Calculations on Ti₆TlPbN (space group P3m1) with DFT (LDA) yield a net magnetization of 0.00 μB per atom.